First-principles data

CCSD(T)//PBE0-D3(BJ) gives the gas-phase reaction B(CF3)Cl2 → B(CF3)Cl + Cl (remark: not checked against measurements) a BDE at 298 K of 504.2 kJ mol⁻¹.
optB88-vdW//rev-vdW-DF2 predicts that the CH$_3$NH$_2$* → CH$_3$* + NH$_2$* step on the Si-terminated IrSi(011) surface, indexed with b < a < c (remark: the same calculation in rev-vdW-DF2 missed its lab check) has an energy barrier for the surface reaction from the adsorbed initial state of 1.81 eV and a transition-state energy relative to the gas-phase reactant of 0.28 eV.